1. SrCa₂PbBr₈ in P2/m: r²SCAN+rVV10 shortest Ca–Br distance 2.88 Å, shortest Pb–Br distance 3.00 Å, shortest Sr–Br distance 3.01 Å